Simulation summary

r²SCAN predicts that Y₃Pd₃ZnCd₂ [Amm2] has a volume per atom of 20.9 Å3/atom. GGA-PBEsol predicts that LaAuAl₂ [C2/m] has a volume per atom of 21.9 Å3/atom. r²SCAN gives RbAgZnS₂ [Cmme] a volume per atom of 25.2 Å3/atom. r2SCAN+SOC gives MgHfSb [P4/nmm] a volume per atom of 22.7 Å3/atom.